Calculated properties

r²SCAN run on BiAl2SbO6 (P-4) finished: mean atomic volume = 13 Å3/atom